DFT results

Calculations on Ni3Pt on amorphous ZrO2 with r²SCAN (remark: a learned potential made the glass; this method failed a lab check: effective work function on HfO₂) yield an effective work function (EWF) of 4.56 eV.

With r²SCAN, we obtain for Zr3Bi in contact with Al2O3 (remark: a learned potential made the glass; this method failed a lab check: effective work function on HfO₂) an effective work function (EWF) of 3.60 eV.